Simulation summary

[HSE06@PBE] In2S3 (indium sulfide) in R-3m, rhombohedral, +0.75% (0001) biaxial strain: computed minimum direct band gap = 1.750 eV [experimental value: unstrained In2S3 (β, I41/amd): smallest direct gap = 2.0 eV (300 K, optical)]